{"formula": "K3Bi2TiTe6", "sg": "C2/m", "xc": "r2SCAN+rVV10", "average electron effective mass [m_0]": 1.10}
{"formula": "Zn₂Ti₅", "sg": "C2/m", "xc": "DFT (r2SCAN)", "maximum ρλ over the transport axes [×10⁻¹⁶ Ω m²]": 32.9, "current spin polarisation P [%]": 13}
{"formula": "Bi₃Nb₁₂Sb", "sg": "Pmmm", "xc": "DFT (r2SCAN)", "electronic density of states at the Fermi level N(E_F) [per eV per atom]": 0.32}
{"formula": "C₄H₁₂Cl₂CuN₂₀", "sg": "P4nc", "xc": "hybrid DFT (HSE06)", "maximum absolute local magnetic moment on Cu (atomic-sphere integration) [Bohr magnetons]": 0.76}